{"formula": "CsNO2 (caesium nitrite)", "sg": "#38", "xc": "r2SCAN+rVV10", "atomic volume [Å^3/atom]": 19.6}
{"formula": "BaMn2S3", "sg": "#63", "xc": "PBE", "density [g/cm3]": 4.17, "E_compound − E_competing phases [meV/atom]": -22, "cohesive energy per atom [eV atom⁻¹]": 4.33}
{"formula": "Ca3In2Si3O12 garnet", "xc": "HSE06", "magnetic moment [μ_B/atom]": 0.00}
{"formula": "Rb2SeBr6", "sg": "#225", "xc": "r2SCAN+rVV10", "ΔHf [eV atom⁻¹]": -1.06}
{"formula": "NaAgS", "sg": "#12", "xc": "HSE06", "calculated smallest direct gap [eV]": 1.51}
{"formula": "MgCoO3", "sg": "P-1", "xc": "r2SCAN+U", "largest site-resolved magnetic moment [μB]": 0.93, "magnetisation μ0M [T]": 0.00, "energetic preference for ferromagnetism over the lowest-lying alternative ordering [meV per magnetic atom]": -8}
{"formula": "KTcP", "sg": "P4/nmm", "xc": "r2SCAN+rVV10", "calculated bandgap energy [eV]": 0.00}
{"formula": "double perovskite Pr2NiMnO6", "xc": "r2SCAN", "ΔHf [eV atom⁻¹]": -2.77}